Simulation summary

| crystal | symmetry | method | average DOS within approximately ±0.2 eV of the Fermi level [states/eV per atom] |
|---|---|---|---|
| trigonal SrYZn2Ga2 | P-3m1 | LDA+U+SOC | 0.394 |